Calculated properties

| Formula | Symmetry | Theory | Result |
|---|---|---|---|
| Zr3Pd2Zn9 | Immm, no. 71 | r2SCAN | interband imaginary permittivity ε″ at 3 eV 9.5; interband imaginary permittivity ε″ at 5 eV 11 |
| MgPt2Zn5 | Immm | r2SCAN | interband imaginary permittivity ε″ at 3 eV 9.6; interband imaginary permittivity ε″ at 5 eV 5.1 |
| Ba2BiSb2 | Immm, no. 71 | r2SCAN+rVV10 | interband imaginary permittivity ε″ at 3 eV 12; interband imaginary permittivity ε″ at 5 eV 6.6 |
| In3Ga3Bi | R-3, no. 148 | r2SCAN | interband imaginary permittivity ε″ at 0.5 eV 235; interband imaginary permittivity ε″ at 0.75 eV 122; interband imaginary permittivity ε″ at 1 eV 70; interband imaginary permittivity ε″ at 1.25 eV 52; interband imaginary permittivity ε″ at 1.5 eV 41; interband imaginary permittivity ε″ at 2 eV 26 |